HSE06 hybrid DFT predicts that chalcopyrite ZnSiP2 (space group I-42d) has an energy of the cheapest swap of two unlike atoms of 1.44 eV.